DFT results

formula & symmetry & method & remark & result \\
\hline
monoclinic ordered ZnSiP₀.₅SbAs₀.₅ & C2, no. 5 & DFT (PBEsol) & - & mean nearest-neighbour (NN) distance of arsenic for a coordination number of 4 2.456 Å; mean nearest-neighbour (NN) distance of antimony for a coordination number of 4 2.566 Å \\
monoclinic Ag₃ScAs₂O₈ & C2/m, no. 12 & hybrid DFT (HSE06) & doubtful: two programs disagree under PBEsol & mean nearest-neighbour (NN) distance of arsenic for a coordination number of 4 1.694 Å \\
orthorhombic ordered LaCu₂As₁.₅P₀.₅ & Amm2, no. 38 & DFT (r2SCAN) & - & mean nearest-neighbour (NN) distance of arsenic for a coordination number of 4 2.460 Å \\
Li2Cu2In8As3PS8 & Pm & DFT (r2SCAN) & - & mean nearest-neighbour (NN) distance of arsenic for a coordination number of 4 2.599 Å; mean nearest-neighbour (NN) distance of phosphorus for a coordination number of 4 2.532 Å \\